Computed values

Formula, System, Functional, Remark, Emission width at 0 K (hole capture at charge -1) [eV]
baddeleyite-type HfO2, "Hf-site Si, total spin moment of 0 μB in the 0 charge state and 1 μB in the -1 charge state, with a metastable structure in the 0 charge state", hybrid DFT (HSE06), one vibration describes it poorly; the host also self-traps holes; such values missed their lab check, 0.43